{"formula": "cubic GaV6As", "sg": "Pm-3, no. 200", "xc": "DFT (r2SCAN)", "electrons per atom (filled shells, As 4s)": 1.5, "band centre from the Fermi level (filled shells, As 4s) [eV]": -12.51, "electrons per atom (filled shells, As 4p)": 3.8, "band centre from the Fermi level (filled shells, As 4p) [eV]": -4.80}
{"formula": "monoclinic WTi2O6", "sg": "C2/m, no. 12", "xc": "hybrid DFT (HSE06)", "calculated least direct gap [eV]": 0.21}
{"formula": "monoclinic SnCeNa2Se4", "sg": "P2/m, no. 10", "xc": "r2SCAN+rVV10", "nearest neighbours (Sn–Se) [Å]": 2.89, "nearest neighbours (Ce–Se) [Å]": 2.93, "nearest neighbours (Na–Se) [Å]": 3.00}
{"formula": "rhombohedral AuSiP", "sg": "R3m, no. 160", "xc": "DFT (r2SCAN)", "field gradient Vzz (Si) [×10²¹ V/m²]": -4.63, "field gradient's asymmetry (Si)": 0.00, "field gradient Vzz (P) [×10²¹ V/m²]": -2.52, "field gradient's asymmetry (P)": 0.00}
{"formula": "monoclinic RuNiNaF6", "sg": "C2/m, no. 12", "xc": "r2SCAN+U", "energy above hull [meV/atom]": 108, "density [g/cm³]": 3.49}
{"formula": "Li2BaSe2", "sg": "I4/mmm", "xc": "DFT (r2SCAN)", "distance to the next valence band [eV]": 0.25}
{"formula": "CsCeTeS", "sg": "P-6m2", "xc": "r2SCAN+rVV10 shifted to the HSE06 gap", "calculated onset above band gap [eV]": 0.07, "onset of direct absorption at 10 per μm [eV]": 3.67, "direct absorption at 589 nm [per μm]": 0.00, "efficiency of an ideal solar cell 0.5 μm thick by direct absorption [%]": 10.1}
{"formula": "triclinic V2O3F3", "sg": "P1, no. 1", "xc": "r2SCAN+U", "other spins edge below the valence band top [eV]": 1.53, "other spins edge above the conduction band bottom [eV]": 0.13}
{"formula": "trigonal Mn12N5", "sg": "P-31m, no. 162", "xc": "DFT (r2SCAN)", "net magnetic moment [μB per atom]": 0.01}
{"formula": "orthorhombic AuSc2Se", "sg": "Cmcm, no. 63", "xc": "DFT (r2SCAN)", "interband ε2 (3 eV)": 6.1, "interband ε2 (5 eV)": 6.9}
{"formula": "monoclinic Ti2O(PO4)2·H2O", "sg": "P21, no. 4", "xc": "DFT (r2SCAN)", "energy above hull [meV/atom]": 0.0, "cohesive energy [eV/atom]": 5.61, "density [g/cm³]": 3.09, "expt.": "density = 3.1 g/cm³"}
{"formula": "tetragonal RuBaGe3", "sg": "I4mm, no. 107", "xc": "DFT (r2SCAN)", "unscreened plasma energy of free electrons [eV]": 3.50, "lowest plasmon [eV]": 12.81, "plasmonic quality −ε1/ε2 at 633 nm": 0.54, "sunlight absorbed by an opaque piece [%]": 41, "daylight through a 10 nm film [%]": 35, "width of hyperbolic range [eV]": 0.00}
{"formula": "orthorhombic MoDyB4", "sg": "Pbam, no. 55", "xc": "r2SCAN shifted to the HSE06 gap", "refractive index at 589 nm (along a)": 3.74, "refractive index at 589 nm (along b)": 4.02, "refractive index at 589 nm (along c)": 3.83}
{"formula": "tetragonal GdLa3O4Br4", "sg": "P4mm, no. 99", "xc": "DFT (r2SCAN)", "electrons per atom (filled shells, Gd 4f)": 7.1, "band centre from the valence band top (filled shells, Gd 4f) [eV]": -3.00, "electrons per atom (filled shells, O 2p)": 4.7, "band centre from the valence band top (filled shells, O 2p) [eV]": -1.59, "electrons per atom (filled shells, Br 4p)": 5.4, "band centre from the valence band top (filled shells, Br 4p) [eV]": -1.35}
{"formula": "orthorhombic SnZrS3", "sg": "Pnma, no. 62", "xc": "r2SCAN+rVV10 shifted to the HSE06 gap", "refractive index at long wavelengths": 2.96, "electronic permittivity": 8.74, "refractive index at 589 nm": 3.45, "birefringence at long wavelengths": 0.058, "birefringence at 589 nm": 0.091, "onset of direct absorption at 1 per μm [eV]": 1.86}
{"formula": "La2Au3Ga6", "sg": "P-62m", "xc": "DFT (r2SCAN)", "states at the Fermi level [per eV per atom]": 0.49}